Computed values

Formula, Case, Method, Remark, O 1s core-electron binding energy (CEBE) from the adsorbate-free substrate's vacuum level on a scale anchored to one measured line [eV], O 1s relative binding energy (substrate line set to zero) [eV]
(101)-oriented α-cristobalite SiO2 with a single-silanol surface concentration of 4.9 × 10¹⁴ cm⁻², "surface O atom (bonded to H and Si, and to Hf of the adsorbate; donating an H bond to O; level with the adsorbate-free surface's top heavy atom) beside intact adsorbed HfI4, coverage 0.61 per nm²", PBEsol ΔSCF on r²SCAN+rVV10 geometries, "its lab check passed, but had no case like this", 539.00, 1.06